{"compound": "TiSi2 (titanium disilicide)", "space_group": "Fddd, No. 70", "system": "migration of the Be interstitial, lattice constants ordered as a < b < c", "method": "r2SCAN meta-GGA", "magnetic moment of Be (at the transition state) [μB]": 0, "relaxation volume (at the transition state) [Å³]": 13.3, "shortest Be-Si distance (at the transition state) [Å]": 2.07, "shortest Be-Ti distance (at the transition state) [Å]": 2.38}
{"compound": "Be atom inserted into amorphous Ta40W35Si25", "system": "inserted into the largest voids, then relaxed, average over sites", "method": "r2SCAN meta-GGA", "remark": "a learned potential made the glass", "magnetic moment of Be (at rest) [μB]": 0, "distance from Be to its nearest atom (at rest) [Å]": 2.16}
{"compound": "VN (vanadium(III) nitride)", "space_group": "P-6m2, No. 187", "system": "vacancy-assisted Be migration, occupying the V lattice site, associated with a missing V atom", "method": "r2SCAN meta-GGA", "remark": "a structure wasn't relaxed in its final electronic state", "magnetic moment of Be (at the transition state) [μB]": 0, "relaxation volume (at the transition state) [Å³]": -0.8, "shortest Be-N distance (at the transition state) [Å]": 1.91, "shortest Be-V distance (at the transition state) [Å]": 2.37}
{"compound": "Al (aluminium)", "space_group": "Fm-3m, No. 225", "system": "substitutional Be dopant", "method": "r2SCAN meta-GGA", "magnetic moment of Be [μB]": 0, "relaxation volume [Å³]": -6.8, "shortest Be-Al distance [Å]": 2.77}